[r2SCAN with HSE06 band edges] K6Si2O7 (P21/c), K vacancy (V_{K}), Wyck. 4e, frac. coords [0.47, 0.15, 0.09] (remark: further charges may be stable): (0/-) thermodynamic transition level above the valence band edge = 1.57 eV, (0/-) thermodynamic transition level below the conduction band edge = 3.68 eV
[r2SCAN with HSE06 band edges] BaPr2Sc2O7 (P42/mnm), Pr vacancy (remark: further charges may be stable; 4f levels left out): (+/0) thermodynamic transition level above the valence band edge = 0.90 eV, (+/0) thermodynamic transition level below the conduction band edge = 4.27 eV, (0/2-) thermodynamic transition level above the valence band edge = 1.24 eV, (0/2-) thermodynamic transition level below the conduction band edge = 3.94 eV, (2-/3-) thermodynamic transition level above the valence band edge = 1.53 eV, (2-/3-) thermodynamic transition level below the conduction band edge = 3.65 eV
[r2SCAN meta-GGA] HfZrO4 (Pc), F on O's site, an ordered alloy: (+/0) thermodynamic transition level above the valence band edge = 4.44 eV, (0/-) thermodynamic transition level above the valence band edge = 4.52 eV
[HSE06 hybrid DFT] AlN, Sc substituting for Al neighboring an Al vacancy (Sc_{Al}–V_{Al}) (remark: Sc_Al–v_Al can rearrange into a lower defect): (+/0) thermodynamic transition level above the valence band edge = 0.92 eV, (+/0) thermodynamic transition level below the conduction band edge = 4.68 eV, (0/-) thermodynamic transition level above the valence band edge = 1.79 eV, (0/-) thermodynamic transition level below the conduction band edge = 3.81 eV, (-/2-) thermodynamic transition level above the valence band edge = 2.44 eV, (-/2-) thermodynamic transition level below the conduction band edge = 3.16 eV
[HSE06 hybrid DFT] wurtzite-derived WZn3N4, O substituting for N (O_{N}), crystallographic site 2a located at 0, 0.83, 0.15: (+/0) thermodynamic transition level above the valence band edge = 3.20 eV, (+/0) thermodynamic transition level below the conduction band edge = 0.64 eV, (0/-) thermodynamic transition level above the valence band edge = 3.65 eV, (0/-) thermodynamic transition level below the conduction band edge = 0.20 eV
[r2SCAN with HSE06 band edges] ordered Sr0.5Ca1.5Ge (Pmc21), As substituting for Ge (As_{Ge}), 2b (0.5, 0.15, 0.28): (+/0) thermodynamic transition level above the valence band edge = 0.81 eV, (+/0) thermodynamic transition level below the conduction band edge = 0.01 eV
[HSE06 hybrid DFT] vacancy-ordered double perovskite Cs2TeI6, H interstitial (H_{i}) (remark: further charges may be stable): (+/0) thermodynamic transition level above the valence band edge = 1.29 eV, (+/0) thermodynamic transition level below the conduction band edge = 0.48 eV, (0/-) thermodynamic transition level above the valence band edge = 1.75 eV, (0/-) thermodynamic transition level below the conduction band edge = 0.02 eV
[r2SCAN with HSE06 band edges] stannite ZnCu2SiS4 (I-42m), N substituting for S (N_{S}): (0/-) thermodynamic transition level above the valence band edge = 0.91 eV, (0/-) thermodynamic transition level below the conduction band edge = 1.64 eV
[r2SCAN meta-GGA] 4H-SiC, As substituting for Si neighboring vanadium substituting for Si: (2+/+) thermodynamic transition level above the valence band edge = 0.49 eV, (+/0) thermodynamic transition level above the valence band edge = 1.34 eV
[HSE06 hybrid DFT] In6PtGe2O9 (Fm-3m), Pt antisite on the Ge site (Pt_{Ge}): (3-/4-) thermodynamic transition level above the valence band edge = 2.22 eV, (3-/4-) thermodynamic transition level below the conduction band edge = 0.33 eV
[r2SCAN with HSE06 band edges] BiO2 (C2/c), N on O's site, site 8f at 0.18 0.44 0.66 (remark: further charges may be stable): (3+/+) thermodynamic transition level above the valence band edge = 1.57 eV, (3+/+) thermodynamic transition level below the conduction band edge = 0.78 eV, (+/-) thermodynamic transition level above the valence band edge = 1.73 eV, (+/-) thermodynamic transition level below the conduction band edge = 0.61 eV
[DD-RSH-CAM] Te4O9 (R-3), C substituting for O (C_{O}), 18f site, fractional coordinates 0.03, 0.77, 0.55: (4+/3+) thermodynamic transition level above the valence band edge = 2.49 eV, (4+/3+) thermodynamic transition level below the conduction band edge = 1.96 eV, (3+/2+) thermodynamic transition level above the valence band edge = 2.92 eV, (3+/2+) thermodynamic transition level below the conduction band edge = 1.53 eV, (2+/+) thermodynamic transition level above the valence band edge = 3.02 eV, (2+/+) thermodynamic transition level below the conduction band edge = 1.43 eV
[HSE06 hybrid DFT] double perovskite MgLa2GeO6, Al substituting for Mg (Al_{Mg}): (+/-) thermodynamic transition level above the valence band edge = 5.26 eV, (+/-) thermodynamic transition level below the conduction band edge = 0.74 eV
[r2SCAN with HSE06 band edges] TaMgLaSrO6 (Pc), N substituting for O (N_{O}), crystallographic site 2a located at 0.5, 0.03, 0.71 (remark: further charges may be stable): (3+/2+) thermodynamic transition level above the valence band edge = 1.08 eV, (3+/2+) thermodynamic transition level below the conduction band edge = 4.72 eV, (2+/0) thermodynamic transition level above the valence band edge = 1.71 eV, (2+/0) thermodynamic transition level below the conduction band edge = 4.09 eV, (0/-) thermodynamic transition level above the valence band edge = 2.09 eV, (0/-) thermodynamic transition level below the conduction band edge = 3.71 eV
[r2SCAN with HSE06 band edges] InGa3N4 (Cm), interstitial H: (+/0) thermodynamic transition level above the valence band edge = 2.16 eV, (+/0) thermodynamic transition level below the conduction band edge = 0.02 eV
[r2SCAN meta-GGA] diamond (C), substitutional Sn impurity neighboring a substitutional Sn impurity (Sn_{C}–Sn_{C}) (remark: Sn_C–Sn_C(0) may not be converged; Sn_C–Sn_C(-2) may not be converged): (0/2-) thermodynamic transition level above the valence band edge = 3.86 eV
[DD-RSH-CAM] Mg2SrS3 (P-3m1), Al substituting for Mg (Al_{Mg}) (remark: further charges may be stable): (+/0) thermodynamic transition level above the valence band edge = 3.60 eV, (+/0) thermodynamic transition level below the conduction band edge = 0.59 eV, (0/-) thermodynamic transition level above the valence band edge = 3.63 eV, (0/-) thermodynamic transition level below the conduction band edge = 0.56 eV
[r2SCAN with HSE06 band edges] Mg3N2 (Ia-3), Cu on Mg's site (remark: further charges may be stable): (0/-) thermodynamic transition level above the valence band edge = 1.63 eV, (0/-) thermodynamic transition level below the conduction band edge = 1.12 eV
[r2SCAN with HSE06 band edges] AgCuS (Pnma), Cu vacancy: (0/-) thermodynamic transition level above the valence band edge = 0.03 eV, (0/-) thermodynamic transition level below the conduction band edge = 1.19 eV
[r2SCAN with HSE06 band edges] zinc-blende AlP, H interstitial (H_{i}): (+/-) thermodynamic transition level above the valence band edge = 1.42 eV, (+/-) thermodynamic transition level below the conduction band edge = 0.87 eV
[HSE06 hybrid DFT] Si, substitutional Al impurity neighboring a substitutional Sn impurity (Al_{Si}–Sn_{Si}) (remark: Al_Si–Sn_Si(0) may not be converged): (0/-) thermodynamic transition level above the valence band edge = 0.24 eV, (0/-) thermodynamic transition level below the conduction band edge = 0.90 eV
[DD-RSH-CAM] Ag2PSe3 (P212121), Se vacancy (V_{Se}), crystallographic site 4a located at 0.24, 0.2, 0.79: (0/2-) thermodynamic transition level above the valence band edge = 1.64 eV, (0/2-) thermodynamic transition level below the conduction band edge = 0.53 eV
[r2SCAN with HSE06 band edges] chalcopyrite ZnGeP2 (I-42d), interstitial P: (+/0) thermodynamic transition level above the valence band edge = 0.89 eV, (+/0) thermodynamic transition level below the conduction band edge = 1.00 eV, (0/-) thermodynamic transition level above the valence band edge = 1.00 eV, (0/-) thermodynamic transition level below the conduction band edge = 0.89 eV
[r2SCAN+rVV10 with HSE06 band edges] Mg2BaSb2 (P-3m1), Mg vacancy (V_{Mg}): (-/2-) thermodynamic transition level above the valence band edge = 0.29 eV, (-/2-) thermodynamic transition level below the conduction band edge = 1.07 eV